We ran r2SCAN+rVV10 on a threefold-coordinated Ge atom bonded to three Si atoms near the interface of strain-relaxed Si0.75Ge0.25(001) with SiO2 (0.5 Å into the Si0.75Ge0.25 from interface 2, total charge 0, reaction: Ge• + H2O → Ge-OH + H) (remark: one path at one site in one model; the released atom ends up bonded, not free; not checked against measurements) and found that its energy of the transition state relative to the neutral dangling bond alone and H2O in the gas is 0.69 eV and its energy of the final state relative to the neutral dangling bond alone and H2O in the gas is 0.02 eV.